First-principles data

rev-vdW-DF2//r2SCAN+rVV10 gives the reaction O-Hf(C5H5)(NMe2)2* + iPrOH → O-Hf(C5H5)(NMe2)(OiPr)* + HNMe2 (co-reactant's ligand exchange; following O-H* + HfCp(NMe2)3 → O-Hf(C5H5)(NMe2)2* + HNMe2; the grafted Hf is bonded to one O of the surface) on OH-terminated α-cristobalite SiO2(101), 4.9 single SiOH/nm² (1.63 nm² slab cell) (remark: r2SCAN+rVV10 missed its lab check on barriers; a higher saddle may lie on the way; a lower path may exist) an activation barrier (from the adsorbed state) of 0.92 eV and a transition-state energy (relative to the separated reactants) of 0.03 eV.

r2SCAN+rVV10 predicts that the reaction Si-H* + TiI4 → Si-TiI3* + HI on Si(100)-(2×1) with H-Si-Si-H surface dimers (one H per dimer atom) (lateral cell area: 1.18 nm²) (remark: this method missed its lab check on barriers) has an activation barrier (from the adsorbed state) of 1.70 eV and a transition-state energy (relative to the separated reactants) of 1.25 eV.

RPBE//r2SCAN+rVV10 predicts that the reaction O-H* + WF6 → O-WF5* + HF (first ligand exchange) on hydroxylated α-Al2O3(0001), with 15.3 bridging OH per nm² (1.37 nm² cell) (remark: r2SCAN+rVV10 missed its lab check on barriers) has an activation barrier (from an intermediate) of 0.09 eV, a transition-state energy (relative to the separated reactants) of 0.83 eV, a reverse barrier (from an intermediate) of 0.63 eV and an overall barrier (largest rise from any state to a later one, desorption included) of 0.83 eV.

ωB97M-V//r2SCAN+rVV10 with a CCSD(T) cluster correction gives the reaction N-BCl2* + N2H4 → N-BCl(NHNH2)* + HCl (co-reactant's ligand exchange; following N-H* + BCl3 → N-BCl2* + HCl; the grafted B is bonded to one NH of the surface) on β-Si3N4(0001) with 6.0 NH2 and 6.0 NH per nm² (1.50 nm² cell) (remark: r2SCAN+rVV10 missed its lab check on barriers) an activation barrier (from the adsorbed state) of 0.67 eV, a transition-state energy (relative to the separated reactants) of -0.46 eV, a reverse barrier (from the adsorbed products) of 0.11 eV and an overall barrier (largest rise from any state to a later one, desorption included) of 0.82 eV.

optB88-vdW//r2SCAN+rVV10 predicts that the reaction SiH4 → SiH3* + H* (opening one of the surface's Si-Ge bonds) on H/Si0.5Ge0.5(100)-(2×1) (two H per dimer, one on each atom) (lateral cell area: 1.22 nm²) (remark: r2SCAN+rVV10 missed its lab check on barriers; one random arrangement of the alloy) has an activation barrier (from the adsorbed state) of 1.93 eV and a transition-state energy (relative to the separated reactants) of 1.66 eV.